In2SeTe2 (010) surface (Cc), top layer TeSe, then In, from the bulk band edges
functional: DFT-HSE06
electron affinity χ: 4.00 eV

dolomite-type B2O6SnSr (01-12) surface, top layer half a layer of O, then B, O, half a layer of O and SrSn, from the bulk band edges
functional: DFT-HSE06
electron affinity χ: 2.88 eV

O7Pb4Rb2 (001) surface (P-1), top layer Pb, then Pb and O, from the bulk band edges
functional: DFT-HSE06
electron affinity χ: 4.06 eV

hexagonal H3HoO3 (11-20) surface, top layer 2 H, then O and O, from the bulk band edges
functional: DFT-HSE06
remark: 4f levels left out
electron affinity χ: 1.03 eV

MnC6O6N2H6S2F6 (021) surface (P-1), top layer ON, then F, from the bulk band edges
functional: DFT-HSE06
electron affinity χ: 1.91 eV

Cd4MgO5 (110) surface (I-4), top layer half a layer of O, then Cd and O, from the bulk band edges
functional: DFT-HSE06
electron affinity χ: 4.74 eV

Ca2O12Si4Zr (001) surface (P2_1/m), top layer 2 O, then 2 Zr, from the bulk band edges
functional: DFT-r2SCAN
electron affinity χ: 2.02 eV

MnNa2O8S2 (11-1) surface (C2/c), top layer half a layer of O, then MnO3, from the bulk band edges
functional: DFT-HSE06
electron affinity χ: 1.75 eV